[r2SCAN] monoclinic Li1 S2 Sb1 [C2/c]: bulk modulus = 31 GPa
[r2SCAN] tetragonal Mg1 N1 Ni1 Rh2 [P4/mmm]: colour CIELAB (L*) = 80, colour CIELAB (a*) = 0.00, colour CIELAB (b*) = 15, colour CIELAB (C*) = 15
[r2SCAN] monoclinic La1 Mo1 O5 [P21/c]: electron mass (at 25° from the normal to the ab plane) = 2.2 m_e, electron mass (at 25° from a) = 2.5 m_e, electron mass (along b) = 14 m_e
[r2SCAN] tetragonal Au1 Ga1 Mg2 Sr1 [I4mm]: wavelength (dip in reflectance) = 720 nm, reflectance (dip in reflectance) = 63 %
[r2SCAN] hexagonal Li2 Pt1 Si3 [P63/mmc]: mean Bader charge (Li) = 0.88 e, mean Bader charge (Pt) = -1.82 e, mean Bader charge (Si) = 0.02 e
[r2SCAN+U] monoclinic Cr1 Fe2 O5 [C2/c]: electron effective mass = 24.00 electron masses
[r2SCAN+U] orthorhombic Mn2 O6 Sr1 Y1 [Pmn21]: magnetic moment = 0.7 μB per atom
[r2SCAN] tetragonal In1 Rh2 Si1 Sr1 [P4/nmm] (remark: metallic, and in good metals electrons carry most of the heat): bulk over shear modulus = 2.56, longitudinal sound speed = 4.84 km/s, transverse sound speed = 2.45 km/s, mean sound speed = 2.75 km/s, Debye temperature = 305 K, minimum lattice thermal conductivity = 0.75 W/(m K)
[r2SCAN] monoclinic K1 Pb2 Pt2 [C2/m]: states at Fermi level with spin-orbit coupling = 0.51 per eV per atom
[r2SCAN] orthorhombic Ge8 Rh1 Sc4 [Pmm2]: colour CIELAB (L*) = 78, colour CIELAB (a*) = 0.00, colour CIELAB (b*) = 1, colour CIELAB (C*) = 1
[r2SCAN + SOC] Rb2In2SnO6 [C2/m]: valence spin splitting = 0.00 meV, valence spin splitting coefficient α = 0.00 eV Å, conduction spin splitting = 0.00 meV, conduction spin splitting coefficient α = 0.00 eV Å
[r2SCAN] orthorhombic C4 La2 Ru1 [Ibam], 99Ru Mössbauer spectroscopy: isomer shift against Ru metal (Ru) = -0.24 mm/s, quadrupole coupling (Ru) = 0.77 mm/s, field gradient Vzz (Ru) = 9.95 ×10²¹ V/m², field gradient's asymmetry (Ru) = 0.50
[r2SCAN+rVV10 shifted to the HSE06 gap] triclinic Al2 Br8 K1 [P-1]: calculated onset above band gap = 0.03 eV, onset of direct absorption at 10 per μm = 3.58 eV, direct absorption at 589 nm = 6.9 per μm, efficiency of an ideal solar cell 0.5 μm thick by direct absorption = 28.9 %
[r2SCAN] hexagonal Ni1 Sb2 Sc6 [P-62m]: electrons per atom (filled shells, Sc 3d) = 1.9, band centre from the Fermi level (filled shells, Sc 3d) = -1.61 eV, electrons per atom (filled shells, Ni 3d) = 8.8, band centre from the Fermi level (filled shells, Ni 3d) = -2.24 eV, electrons per atom (filled shells, Sb 5s) = 1.6, band centre from the Fermi level (filled shells, Sb 5s) = -10.16 eV
[HSE06] KTl2MnBr6 [P-1]: calculated least direct gap = 1.04 eV, calculated band gap with spin-orbit coupling = 0.92 eV
[r2SCAN] GdMg3 [Fm-3m]: absorption of a small sphere in water (400 to 700 nm) = 18 μm²/μm³, absorption of a small sphere in water (700 to 1350 nm) = 4.5 μm²/μm³
[r2SCAN + SOC] orthorhombic H2 Li1 N1 Sr2 [Pnma]: valence spin splitting = 0.00 meV, valence spin splitting coefficient α = 0.00 eV Å, conduction spin splitting = 0.00 meV, conduction spin splitting coefficient α = 0.00 eV Å
[r2SCAN+rVV10] rhombohedral ordered Ba0.5Sr0.5Cl2 [R-3m]: nearest neighbours (Sr–Cl) = 2.99 Å, nearest neighbours (Ba–Cl) = 3.12 Å
[r2SCAN] tetragonal Fe1 N1 Ni2 Pt1 [P4/mmm]: calculated band gap with spin-orbit coupling = 0.00 eV
[r2SCAN+rVV10] monoclinic C16H16BrNO4 [Cc]: field gradient Vzz (N) = -6.69 ×10²¹ V/m², field gradient's asymmetry (N) = 0.44, quadrupole coupling size (N) = 3.31 MHz, highest NQR line (N) = 2.84 MHz, field gradient Vzz (Br) = 74.7 ×10²¹ V/m², field gradient's asymmetry (Br) = 0.08
[r2SCAN] tetragonal Ag1 F8 Li2 Zr1 [I-4]: magnetic moment = 0.1 μB per atom
[r2SCAN+rVV10] rhombohedral Br1 F1 I1 Pu1 [R3m]: volume = 28 Å³ per atom
[r2SCAN] triclinic Yb2(C2O4)(HPO3)2·4H2O [P-1]: shear modulus = 26.7 GPa, Young's modulus = 68.2 GPa, Poisson ratio = 0.28, density = 3.65 g/cm³, hydrostatic bulk modulus = 45.2 GPa, universal anisotropy index = 1.7
[r2SCAN] hexagonal Pt3 Zr1 [P63/mmc]: resistivity times mean free path along worst axis = 64.2 ×10⁻¹⁶ Ω m²
[r2SCAN] orthorhombic Al1 Y3 Zn1 [Cmcm]: volume = 25 Å³ per atom
[r2SCAN] orthorhombic Al4 Tb1 [Imma]: colour CIELAB (L*) = 85, colour CIELAB (a*) = 1, colour CIELAB (b*) = -1, colour CIELAB (C*) = 1
[r2SCAN+rVV10] monoclinic C4H9CdCl3N2O [P21/c]: formation energy = -0.6 eV per atom
[r2SCAN] tetragonal Al2 Mo5 Ti1 [P-4m2]: elastic constant (C11) = 418 GPa, elastic constant (C12) = 114 GPa, elastic constant (C13) = 119 GPa, elastic constant (C33) = 394 GPa, elastic constant (C44) = 95.9 GPa, elastic constant (C66) = 96.7 GPa
[r2SCAN] trigonal La2 S3 Y1 [P-3m1]: formation energy = -2.4 eV per atom
[r2SCAN+rVV10] NbP4S10Cl5 [P-1]: electron density of states mass = 14 m_e, effective density of conduction states at 300 K = 1.3e+21 per cm³, distance to the next conduction band = 0.14 eV, hole mass = 4.7 m_e, hole density of states mass = 7.4 m_e, effective density of valence states at 300 K = 5e+20 per cm³
[r2SCAN] orthorhombic Bi2 Mg5 Pt2 [Cmce]: states at Fermi level with spin-orbit coupling = 0.30 per eV per atom
[r2SCAN+rVV10] rhombohedral Mo2 O11 Sb2 [R-3m]: mean Bader basin volume (Mo) = 10.9 Å³, mean Bader basin volume (Sb) = 8.4 Å³, mean Bader basin volume (O) = 16.6 Å³